Simulation summary

Compound  System  Method  Remark  Result
GaN (P63mc) with Ge on 2.08% of the N sites (9.2×10²⁰ cm⁻³)  periodic array of neutral dopants, at the undoped r2SCAN lattice, no spin-orbit coupling  LAK on r2SCAN geometries  not checked against measurements; the valence band edge is ill-defined  ΔE_VBM (doped − undoped, lowest sublevel, maj. spin) -0.140 eV; majority-spin spectral weight of the lowest VBM sublevel 71 %; shift of the second-lowest majority-spin VBM-derived level upon doping 0.737 eV; majority-spin spectral weight of the second-lowest level of the split valence band edge 22 %
heavily indium-doped 3C-SiC (F-43m, doping concentration 1.8×10²¹ cm⁻³, 3.7% C-site substitution)  periodic neutral impurities, r2SCAN lattice of the undoped host, spin-orbit coupling neglected  TASK on r2SCAN geometries  not checked against measurements  ΔE_VBM (doped − undoped, lowest sublevel, maj. spin) -0.267 eV; majority-spin spectral weight of the lowest VBM sublevel 79 %; shift of the second-lowest majority-spin VBM-derived level upon doping 2.153 eV; majority-spin spectral weight of the second-lowest level of the split valence band edge 11 %
3C-SiC:In (F-43m, 0.926% of Si sites, [In] = 4.5×10²⁰ cm⁻³)  periodic neutral impurities, r2SCAN lattice of the undoped host, spin-orbit coupling neglected  LAK on r2SCAN geometries  not checked against measurements; its carriers are neither clearly free nor bound; the valence band edge is ill-defined  doping-induced shift of the lowest level of the split valence band edge (minority spin) -0.121 eV; spectral weight of the lowest VBM-derived level (minority spin) 49 %; doping-induced shift of the second-lowest level of the split valence band edge (minority spin) 0.167 eV; spectral weight of the second-lowest minority-spin level derived from the valence-band edge 48 %
heavily nitrogen-doped 3C-SiC (F-43m, doping concentration 3.0×10²¹ cm⁻³, 6.25% Si-site substitution)  neutral dopants in a periodic supercell, lattice constants fixed at the undoped r2SCAN values, 3m site symmetry, without SOC  r2SCAN meta-GGA  not checked against measurements; the valence band edge is ill-defined  doping-induced shift of the lowest level of the split valence band edge (minority spin) -0.959 eV; spectral weight of the lowest VBM-derived level (minority spin) 8 %; doping-induced shift of the second-lowest level of the split valence band edge (minority spin) -0.022 eV; spectral weight of the second-lowest minority-spin level derived from the valence-band edge 61 %; shift on doping of the third-lowest level into which the valence band edge splits (minority spin) 0.753 eV; spectral weight of the third-lowest level into which the valence band edge splits (minority spin) 22 %